Task: estimate the r²SCAN+SOC result for TiMo3 [Immm].
Answer: calculated band gap 0.0 eV

Task: estimate the r2SCAN result for the (010) surface of LuNi [Pnma] (8.0 Å film).
Answer: calculated band gap 0.0 eV